Simulation summary

Q: What does hybrid DFT (HSE06) give for Cd3 Hg2 S4 Te1 (Imm2) (+1.5% equibiaxial strain in (100))?
A: The calculated smallest direct gap is 0.559 eV.